DFT results

Task: estimate the DD-RSH-CAM result for Hf_Ta in 1:2 ordered perovskite barium magnesium tantalate (1 in 6).
Answer: total spin magnetic moment of the cell 1 μ_B

Task: estimate the DFT (PBEsol) result for scandium(III) telluride (Sc2Te3) [No. 12].
Answer: D(E) averaged from about 0.2 eV below to about 0.2 eV above EF 0.097 states/eV per atom, VRH shear modulus G 26.29 GPa, Hill-averaged Young's modulus 64.71 GPa, ν_VRH 0.231, longitudinal sound speed in the polycrystalline material 3.694 km s⁻¹ and shear sound speed (polycrystalline) 2.185 km s⁻¹

Q: What does hybrid DFT (HSE06) give for Se_S (site 2 of 3) in Ag4 Rb2 S3 [No. 12] (1 in 12)?
A: The ΔE_sub is -0.1 eV.

Task: estimate the DFT (r2SCAN) result for the Ag1 Cd1 Cs1 Te2(100) surface [No. 119] (4.6 Å film).
Answer: mean nearest-neighbour distance 2.961 angstrom, film thickness t from the outermost nuclear positions 6.091 angstrom and minimum interatomic distance 2.719 angstrom

Task: estimate the SOGGA result for the Ge2 Hf1 Ni1(100) surface [No. 129] (9.5 Å film).
Answer: D(E) averaged from about 0.2 eV below to about 0.2 eV above EF 0.618 states/eV per atom

Q: What does vdW-DF3-opt2 give for Nb_Mo^0 (site 1 of 6) in Mo14 Nb1 Ti1 [No. 65] (32-atom cell, from the pure elements) (remark: doubtful: it includes the strain energy of another functional's geometry)?
A: The E_f is -0.3 eV.

Q: What does HISS give for the Co3 Ga1 Sc2(10-10) surface [No. 194] (8.6 Å film)?
A: The magnetic moment is 0.7 Bohr magnetons per atom.

Q: What does rVV10 give for O substituting for F (site 2 of 6) in BaRh2F12 [P-1] (1 in 24)?
A: The total spin magnetic moment of the cell is 9 μ_B and the highest spin magnetic moment among all atomic sites is 1.055 μ_B.

In experiments on bulk InP (cubic (-43m), F-43m), the band gap is 1.35 eV.
Q: What does DFT (PBEsol) give for the zinc-blende indium phosphide(110) surface [No. 216] (6.2 Å film)?
A: The theoretical lowest direct band-gap energy E_dir is 1.048 eV.

Task: estimate the DFT (PBEsol) result for C8 Si5 Ti3 [No. 160] (remark: doubtful: the cell is unstable against strain in DFT).
Answer: second-order elastic constant C11 375.2 GPa, second-order elastic constant C12 118.0 GPa, second-order elastic constant C13 93.60 GPa, second-order elastic constant C33 422.7 GPa and second-order elastic constant C44 -20.46 GPa

Task: estimate the WC result for Cu9 In2 Mg1 [No. 12].
Answer: D(E) averaged from about 0.4 eV below to about 0.4 eV above EF 0.367 states/eV per atom

Q: What does DFT (r2SCAN) give for a (11-20) film of CaLa2Ir (about 8 Å thick (on the ordered crystal's own axes), with Ba for the outermost Ca)?
A: The work function φ is 2.6 eV.

Task: estimate the DFT (r2SCAN) result for H_i^0 in C7 Hf1 Nb2 Ta4 [No. 2] (28-atom cell, from the pure elements).
Answer: E_f 1.8 eV

Task: estimate the DFT (r2SCAN) result for Hf_V (site 1 of 2) in C3 Nb1 Ta1 V1 [No. 156] (16.7% Hf).
Answer: D(E) averaged from about 0.4 eV below to about 0.4 eV above EF 0.404 states/eV per atom

Q: What does DFT (r2SCAN) give for a neutral Ti-on-Ru antisite in TiRuO3 [R-3] (40-atom cell)?
A: The mean radial shift ⟨Δr⟩ of the defect's first neighbours (negative if inward) is -0.087 angstrom and the maximum change in position of a host atom is 0.259 angstrom.

Task: estimate the DFT (r2SCAN) result for Y2Au3Al4Sn [P-4m2].
Answer: a-axis lattice constant 4.274 angstrom and c-axis length 11.00 angstrom

Task: estimate the HSEsol result for the Mn1 Rh3 Sc2(010) surface [No. 65] (13.1 Å film) (remark: doubtful: it includes the strain energy of another functional's geometry).
Answer: specific surface energy 2.1 J/m2

Q: What does rSCAN give for a neutral Sr-on-Sn antisite (site 3 of 3) in SrNb6Sn6 [P6/mmm] (26-atom cell, from the pure elements) (remark: doubtful: it includes the strain energy of another functional's geometry)?
A: The E_f is 1.1 eV.

Task: estimate the MS0 result for the Cu1 Fr1 O1(100) surface [No. 63] (12.2 Å film).
Answer: ionization energy 2.3 eV

Task: estimate the DFT (r2SCAN) result for the Fe4 Ni3 Pd2 Pt1(110) surface [No. 99] (3.7 Å film).
Answer: work function φ 4.7 eV

Q: What does DFT (PBEsol) give for the (100) surface of Rb4OBr2 [I4/mmm] (5.4 Å film)?
A: The specific surface energy is 0.1 J/m2.

Task: estimate the DFT (r2SCAN) result for the (100) surface of Li2TlAsS4 [I-42m] (13.2 Å film).
Answer: specific surface energy 0.3 J/m2

Task: estimate the DFT (PBEsol) result for the Au2 Ni1 Sb6(11-20) surface [No. 162] (13.6 Å film).
Answer: D(E) averaged from about 0.2 eV below to about 0.2 eV above EF 0.467 states/eV per atom

Task: estimate the DFT (r2SCAN) result for the As1 Ga5 N2 P2(100) surface [No. 44] (7.3 Å film).
Answer: specific surface energy 0.9 J/m2